Simulation summary

Compound  Symmetry  System  Functional  Remark  Result  experimental value
NiPdLaGe2  P4/nmm  (100) facet, t_film = 4.2 Å  r2SCAN  -  electron work function 3.88 eV  -
KRb2TiCl6  R-3  -  r2SCAN+D3(BJ)-ATM  -  highest spin moment of any atom 0.877 Bohr magnetons  -
TiNb2HfO8  Pm  neutral O vacancy (V_O) (site 1 of 8), 24-site supercell  r2SCAN+D3(BJ)  doubtful: the average over energy may be far from the value at the Fermi level itself, and can even change the other way  average DOS within approximately ±0.4 eV of the Fermi level 0.340 states/eV per atom  -
strontium zincate  Pnma  (010) facet, t_film = 5.0 Å  r2SCAN  -  electron affinity 2.59 eV  -
CuLaO3  R-3c  Cu-site Ag (Ag_Cu), 1-in-8 replacement  HSE06  -  average DOS within approximately ±0.4 eV of the Fermi level 0.178 states/eV per atom  -
Ba3NiN2O  P4/mmm  -  B3LYP  -  calculated largest spacing between adjacent energy levels near the Fermi level 1.823 eV; calculated HOMO-LUMO gap 1.823 eV; highest spin moment of any atom 1.111 Bohr magnetons  -
NiIrScY  F-43m  (110) facet, t_film = 4.6 Å  PBEsol+DMFT  -  long-time d-shell moment in the paramagnet (maximum over sites) 0.055 Bohr magnetons; largest instantaneous d-shell magnetic moment 0.982 Bohr magnetons; mass enhancement factor 1.067  -
V3S5  P-1  vanadium-site W (W_V) (site 2 of 4), 1-in-12 replacement  PBEsol  -  substitutional energy 0.98 eV  -
RuWHfC  P-6m2  neutral C vacancy (V_C), 32-site supercell  MGGAC  -  average DOS within approximately ±0.4 eV of the Fermi level 0.575 states/eV per atom  -
NaCs3Te4  Immm  (100) facet, t_film = 8.6 Å  WC  -  electron work function 2.71 eV  -
CaI2  R-3m  neutral Ca interstitial, 36-atom cell  optB88-vdW  doubtful  total magnetization of the cell 0.319 Bohr magnetons; highest spin moment of any atom 0.039 Bohr magnetons  -
CuAu-ordered CuInS2  P-4m2  Mo substituting for In, 1 in 8  PBEsol  -  calculated largest spacing between adjacent energy levels near the Fermi level 0.276 eV; calculated HOMO-LUMO gap 0.060 eV  undoped CuInS2 (chalcopyrite): band gap 1.5 eV (direct, rounded value)
Sn2PbCs2Te4  C2/m  (010) facet, t_film = 8.8 Å  PBEsol+D3  doubtful: it includes the strain energy of another functional's geometry  surface energy σ 0.41 J/m²  -
Cr2NbSe2S4  Cm  -  r2SCAN+rVV10  -  ΔEf -0.93 eV atom⁻¹  -
In3Mg5Sr2  P-4m2  neutral In antisite on the Mg site (In_Mg) (site 4 of 4), 30-site supercell  SG4  -  average DOS within approximately ±0.4 eV of the Fermi level 0.458 states/eV per atom  -
Hg3CdMgTe5  Imm2  (010) facet, t_film = 6.9 Å  r2SCAN  -  electron affinity 4.03 eV  -